Calculated properties

When monoclinic BiVO$_4$(11$\bar{1}$)/CaWO$_4$(101), lattice match 2 is calculated with r2SCAN+rVV10, the ideal work of separation is 1.48 J m⁻², the shortest film–substrate distance is 2.41 Å and the potential step due to the interface dipole is 0.639 eV. We ran DFT (r2SCAN) on Al$_3$Hf$_7$TaY [P4mm] (remark: the magnetic order is undecided) and found that its magnetic moment is 0.06 μB/atom. When Cu(111)/trigonal La$_2$O$_3$(0001) is calculated with r2SCAN+rVV10, the shortest film–substrate distance is 2.15 Å and the potential step due to the interface dipole is 1.85 eV. When Sr$_3$Pt on top of amorphous Al$_2$O$_3$ is calculated with DFT (r2SCAN) (remark: a learned potential made the glass; this method failed a lab check: effective work function on HfO₂), the eWF is 3.15 eV. When AlB$_8$C$_2$Sc$_5$W$_2$ [P$\bar{6}$m2] is calculated with r2SCAN+rVV10, the formation energy per atom is -0.74 eV atom⁻¹. We ran HSE06 with spin–orbit coupling on the InGaAs (In content 75%)/AlAs heterojunction on a (110) In$_{0.3}$Ga$_{0.7}$As substrate and found that its electron barrier from In$_{0.75}$Ga$_{0.25}$As into AlAs is 0.721 eV, its hole barrier from In$_{0.75}$Ga$_{0.25}$As into AlAs is 0.685 eV, its calculated band gap of In$_{0.75}$Ga$_{0.25}$As is 0.495 eV and its calculated band gap of AlAs is 1.90 eV. We ran r2SCAN+rVV10 with HSE06 band edges on SrMg$_2$N$_2$(10$\bar{1}$1) covered by SrO(100) and found that its hole barrier from SrO into SrMg$_2$N$_2$ is -1.81 eV and its electron barrier from SrMg$_2$N$_2$ into SrO is 0.0173 eV. When YTaO$_4$(010) covered by MgF$_2$(100) is calculated with r2SCAN+rVV10 with HSE06 band edges, the hole barrier from MgF$_2$ into YTaO$_4$ is -2.26 eV and the electron barrier from YTaO$_4$ into MgF$_2$ is 1.74 eV. We ran r2SCAN+rVV10 with HSE06 band edges on Cmcm Y3Ge4(001) on Pnma Sr2Si(001) (remark: this method failed a lab check: a barrier's change between two metals on one substrate) and found that its Schottky barrier height for electrons is 0.534 eV and its Schottky barrier height for holes is 0.258 eV. We ran r2SCAN+rVV10 on CrO$_2$(100)/Fe$_3$C(110), lattice match 2 and found that its ideal work of separation is 2.57 J m⁻², its shortest film–substrate distance is 1.84 Å and its work function difference (CrO$_2$ minus Fe$_3$C) is 2.12 eV. We ran r2SCAN+rVV10 with HSE06 band edges on Pnma Cs2S(100) on P42/nmc HfO2(100) and found that its hole barrier from Cs$_2$S into HfO$_2$ is 1.93 eV and its electron barrier from HfO$_2$ into Cs$_2$S is -1.15 eV. We ran r2SCAN+rVV10 on P4/nmm LaOCl(001) on P4/nmm Bi2OS2(001) and found that its ideal work of separation is 0.435 J m⁻², its shortest film–substrate distance is 3.19 Å and its potential step due to the interface dipole is 0.131 eV. We ran r2SCAN+rVV10 on CuBr(110)/CuAlSe$_2$(101), lattice match 2 and found that its ideal work of separation is 0.457 J m⁻², its shortest film–substrate distance is 2.29 Å and its potential step due to the interface dipole is -0.560 eV. We ran DFT (r2SCAN) on AlTi on top of amorphous HfSiO$_4$ (remark: a learned potential made the glass; this method failed a lab check: effective work function on HfO₂) and found that its eWF is 3.98 eV. We ran r2SCAN+rVV10 with HSE06 band edges on the WN(0001)/K$_2$Te(111) interface (remark: this method failed a lab check: a barrier's change between two metals on one substrate) and found that its Schottky barrier height for electrons is 2.47 eV and its Schottky barrier height for holes is 0.315 eV. We ran r2SCAN+rVV10 on AgCl(100)/CaS(100) and found that its ideal work of separation is 1.19 J m⁻², its shortest film–substrate distance is 2.55 Å and its potential step due to the interface dipole is 1.02 eV.